- cubic SiC (3C, F-43m) with 3.12% of the carbon atoms replaced by manganese (1.5×10²¹ cm⁻³), neutral dopant superlattice, lattice fixed at the undoped r2SCAN value, C_s site, without SOC: LAK on r2SCAN geometries (remark: not checked against measurements; another form is close in energy, and other methods may prefer it; the valence band edge is ill-defined) majority-channel Mn d-level centroid in the conduction band, E − E_VBM 3.68 eV, E_min(Mn d, majority spin, CB) − E_VBM 2.94 eV, maximum energy of the majority-spin Mn d-like conduction-band resonance above E_VBM 4.34 eV, majority-spin CB Mn d level occupation 0.0 %, Mn contribution to the Mn d level in the conduction band, majority-spin channel 34 %